WOCl3 (space group P42/mnm)
functional: r2SCAN+rVV10
formation energy: -1.49 eV per atom
experiment: WOCl3 (phase not stated): formation enthalpy = -694.1 kJ/mol (single crystal)

CrAs2O7 (space group P-1)
functional: r2SCAN+U
formation energy: -1.53 eV per atom

ScBC (space group P6$_{3}$/mmc, No. 194)
functional: r2SCAN
bulk modulus: 231 GPa

SrAl$_{2}$SiN$_{4}$ (space group Pc, No. 7)
functional: r2SCAN
magnetic moment: 0.00 μB per atom

Tl$_{2}$CuBeF$_{6}$ (space group P$\bar{1}$, No. 2)
functional: r2SCAN
volume: 15.7 Å³ per atom

Ti$_{3}$In (space group Pm$\bar{3}$m, No. 221)
functional: r2SCAN
bulk modulus: 102 GPa

rubidium calcium hydride (space group Pm$\bar{3}$m, No. 221)
functional: G0W0 with the Bethe-Salpeter equation (from r2SCAN)
calculated optical gap by G0W0 and the Bethe-Salpeter equation: 5.44 eV
energy of the lowest direct exciton by G0W0 and the Bethe-Salpeter equation: 5.44 eV
calculated binding energy of the exciton that the optical gap counts: 0.78 eV

MnFeVO$_{4}$ (space group P4$_{1}$22, No. 91)
functional: r2SCAN+U
magnetic moment: 0.29 μB per atom

V$_{2}$MoO$_{8}$ (space group C2/m, No. 12)
functional: HSE06
calculated band gap: 0.83 eV

KSrTiRuO6 (space group F-43m)
functional: r2SCAN+rVV10
volume: 11.8 Å³ per atom

rhombohedral scandium fluoride (space group R$\bar{3}$c, No. 167)
functional: r2SCAN
formation energy: -4.26 eV per atom
experiment: ScF3 (Pm-3m): formation enthalpy = -389.4 kcal/mol, or -4.222 eV/atom (298 K)

sodium hexafluorotantalate (space group Fm$\bar{3}$m, No. 225)
functional: PBE
volume: 19.3 Å³ per atom

cesium zinc trifluoride (space group Pm$\bar{3}$m, No. 221), compare: structure
functional: RPBE against the same structure
energy in RPBE above the lower structure in its try's report: 76 meV per atom

ZnSi$_{4}$P$_{4}$Br$_{2}$ (space group P$\bar{3}$m1, No. 164)
functional: r2SCAN+rVV10
bulk modulus: 38 GPa

La$_{2}$NbReN$_{6}$ (space group R3, No. 146)
functional: HSE06
calculated band gap: 1.80 eV

CuC$_{2}$NH$_{2}$I (space group P$\bar{1}$, No. 2)
functional: r2SCAN+rVV10
density: 3.71 g/cm³
energy above competing phases: 192 meV/atom
cohesive energy: 4.41 eV/atom

PaO$_{2}$I (space group P$\bar{3}$m1, No. 164)
functional: r2SCAN+rVV10
formation energy: -3.03 eV per atom

KCo4O8 (space group R3m)
functional: r2SCAN
density: 3.85 g/cm³
energy above competing phases: 62 meV/atom
cohesive energy: 4.57 eV/atom
states at Fermi level: 0.32 per eV per atom

Rb10Li4Fe5O20 (space group Cmc21)
functional: r2SCAN+U
formation energy: -1.55 eV per atom

CoPS (space group Pmn21)
functional: r2SCAN+rVV10
magnetic moment: 0.00 μB per atom

NaLi$_{5}$B$_{2}$N$_{4}$ (space group P$\bar{1}$, No. 2)
functional: the RPA on formation and cohesion (on PBEsol's orbitals)
formation energy by the RPA: -0.83 eV per atom
cohesive energy by the RPA: 4.05 eV per atom

Li$_{2}$AlVO$_{4}$ (space group Imma, No. 74)
functional: r2SCAN+U
density: 3.79 g/cm³
energy above competing phases: 28 meV/atom

VOF (space group Pmmn)
functional: r2SCAN+rVV10
calculated least direct gap: 1.01 eV

Tl$_{2}$BaHgF$_{6}$ (space group R$\bar{3}$, No. 148)
functional: r2SCANh
energy above competing phases: 88 meV/atom

yttrium scandate (space group R$\bar{3}$, No. 148)
functional: PBE
volume: 13.3 Å³ per atom

NaMoSi$_{2}$O$_{6}$ (space group I4/m, No. 87)
functional: r2SCAN
volume: 13.4 Å³ per atom

NaLi$_{3}$Pt$_{2}$Bi$_{2}$ (space group Pmm2, No. 25)
functional: r2SCAN
calculated band gap: 0.00 eV

Cs$_{4}$SnF$_{6}$ (space group Cm, No. 8)
functional: rVV10
magnetic moment: 0.00 μB per atom

strontium carbonate (space group R32, No. 155)
functional: PBE
magnetic moment: 0.00 μB per atom

BaMgBiBr (space group P$\bar{3}$m1, No. 164)
functional: r2SCAN+rVV10
volume: 36.5 Å³ per atom

LuRe2OsSi2 (space group Amm2)
functional: PBEsol
formation energy: -0.51 eV per atom

KAg$_{3}$ZnS$_{3}$ (space group P$\bar{6}$c2, No. 188)
functional: HSE06
calculated band gap: 1.72 eV